Simulation summary

formula	space group	method	remark	margin for making hydrogen at pH 7 by G0W0 [eV]
(001)-oriented Sm2SrS2F4 surface	I4/mmm, #139	band alignment in G0W0 (on r2SCAN's bands)	about 1.6 eV more on a face of like energy	-0.29
(110)-oriented AlLaCaO4 surface	I4mm, #107	band alignment in G0W0 (on r2SCAN's bands)	about 1.4 eV more on a face of like energy	2.06
(001)-oriented Bi2O2Se surface	I4/mmm, #139	band alignment in G0W0 (on r2SCAN's bands)	about 1.1 eV more on a face of like energy	-0.84